First-principles data

| crystal | symmetry | system | method | remark | formation energy for EF in the middle of the band gap [eV] |
|---|---|---|---|---|---|
| Sr2TbAlSe5 | Cmc21 | Sr on Tb's site, in the growth that favours it most | r2SCAN+rVV10 with HSE06 band edges | further charges may be stable | 0.48 |